Calculated properties

crystal; space group; method; remark; net magnetic moment μ [μB/atom]
Cr1 F4 Li1; I4₁/amd; GGA-PBE; -; 0.5
FeNiO2; P3m1; GGA-PBE; doubtful; 1.3
Hf1 Mn1 O6 Sr2; P4/mmm; r²SCAN; not the ground state; 0.3
SrMnSnO4; P212121; r²SCAN; -; 0.0